Computed values

formula  space group  system  functional  result
TaMo  Cmmm  (100) surface, 11.2 Å film  r²SCAN  calculated band gap 0.00 eV
Ga₂CO (11-20) surface  P3m1  6.7 Å film  r²SCAN  electron affinity 5.19 eV